[DFT (r2SCAN)] monoclinic Ga2BP3 [#8]: orientationally averaged effective hole mass (harmonic average) = 0.260 m₀
[DFT (LDA)] rhombohedral ordered Sn0.5Ge0.125Si0.375 [#160], neutral Si monovacancy (VSi) (next to 3 Si and 1 Sn), 32-atom cell, from the pure elements: energy of formation = -0.15 eV
[r2SCAN+D3(BJ)-ATM] K2HgSeTe [P21/m]: enthalpy of formation = -0.94 eV atom⁻¹
[r2SCAN+D3(BJ)] rhombohedral PbGaAlBr6 [#146]: compression modulus = 9 GPa
[DFT (LDA)] orthorhombic TaAgRb2S4 [#70], (010) facet, 10.1 Å film: CBM depth below vacuum = 3.18 eV
[hybrid DFT (HSE06)] triclinic MoNa4N2O2 [#2], O-site F (FO) (4-fold site), 1 in 8: a = 5.829 Å, unit cell dimension b = 5.868 Å, c-axis length = 8.927 Å, ⟨dNN⟩ at the dopant site = 2.170 Å, per-atom volume change ΔV/V0 = 0.934 %
[DFT (PBEsol)] tetragonal Ag5Zr [#123]: enthalpy of formation = -0.03 eV atom⁻¹
[MS-PBEl] cubic W4NbZr [#216], neutral Nb-on-W antisite (NbW), 24-atom cell: DOS within ~0.4 eV of EF = 0.524 states/eV per atom
[hybrid DFT (HSE06)] orthorhombic Sn3Si6C [#44] (remark: doubtful: it includes the strain energy of another functional's geometry): enthalpy of formation = 0.40 eV atom⁻¹
[TM] Zr3CoRuSn3 [P-62c] (remark: doubtful: it includes the strain energy of another functional's geometry): enthalpy of formation = -0.57 eV atom⁻¹
[DFT (r2SCAN)] rhombohedral IGZO [#160], Zn-site Tl (TlZn), 1 in 4: ΔE_sub = 3.14 eV
[r2SCAN+D3(BJ)] orthorhombic Al4CuAg2 [#44], (010) facet, 9.6 Å film (remark: doubtful): DOS within ~0.2 eV of EF = 0.374 states/eV per atom
[rMS-RPBEl] MnS2 [R-3m], sheet, 2 layers: net magnetization = 0.99 μB/atom
[MACE-MPA-0+D3(BJ) (machine-learned potential)] triclinic Al5Sc3Y16O36 [#1]: speed of sound (shear waves, polycrystal) = 3.530 km s⁻¹, ΘD (elastic) = 485.6 K
[PET-OMat-S (machine-learned potential)] monoclinic ordered Cs1.5K0.5AgSb [#6], neutral Sb-on-Ag antisite (SbAg), 32-atom cell, from the pure elements: energy of formation = 0.36 eV
[DFT (PBEsol)] trigonal Mn4NbZr [#164]: mean atomic volume = 13.2 Å³ per atom